First-principles data

## AsCl₂Br in P1
rVV10 results
formation energy: -0.80 eV/atom

## SrS₂ in C2/c, in the CaS₂ lattice
r²SCAN results
mean electronic relative permittivity: 5.706
long-wavelength refractive index (mean over directions): 2.389

## Ru₅CoTa₂ in I4/mmm
r²SCAN results
lowest optical phonon at the zone centre (negative if imaginary): 64.95 cm⁻¹

## NbTaCd₄N₆ in C2
r²SCAN results
calculated smallest direct gap: 1.273 eV

## Zn₂BeMgS₄ in P3m1
PBEsol+U results
volume: 18.5 Å³/atom

## ZnRhMg₄ in P4/mmm
WC results
density of states within about 0.2 eV of the Fermi level: 0.328 states/eV per atom

## GaAl₂Lu₂N₅ in R3̄m
PBE0 results
remark: without LO-TO splitting
highest zone-center phonon frequency: 740 cm-1

## Cd₃ZnTe₄ in R3m
optPBE-vdW results
volume: 35.0 Å³/atom

## Mo₃S₄SeTe in Cm
rev-vdW-DF2 results
remark: doubtful: it includes the strain energy of another functional's geometry
formation energy: -0.84 eV/atom

## V6AlGe in Amm2
PBEsol results
formation energy: -0.23 eV/atom

## MnCo2FeN in P4/mmm
PET-OMat-S (machine-learned potential) results
remark: without LO-TO splitting
highest zone-center phonon frequency: 591 cm-1

## Al₄NP₂As in Pmm2, uniaxially strained by -0.5% along [001]
r2SCAN+D3(BJ)-ATM results
calculated band gap: 1.26 eV